DFT results

crystal  system  method  remark  energy of the segregated solute minus that of the solute on a substitutional site in bulk Au [eV]
S solute atom at the [001] symmetric tilt Σ5 (310) grain boundary in face-centred cubic Au  substituting for Au 0.2 Å from the boundary plane, one solute atom per 0.54 nm²  r2SCAN  this method missed its lab check  -0.64